{"compound": "Zn2Mo3O8", "space_group": "P63mc", "method": "r²SCAN and r²SCAN+U", "largest Pockels coefficient [pm/V]": 3.93, "largest n3r [pm/V]": 55.5, "largest n3r over the permittivity along the field [pm/V]": 4.68}
{"compound": "trigonal As2 O6 Sr1", "space_group": "P-31m, trigonal", "system": "n-type carriers", "method": "HSE06 + spin-orbit coupling", "Seebeck coefficient at 900 K (doping 1e+18 per cm³) [μV/K]": -538, "Seebeck coefficient at 900 K (doping 1e+19 per cm³) [μV/K]": -342, "Seebeck coefficient at 900 K (doping 1e+20 per cm³) [μV/K]": -160}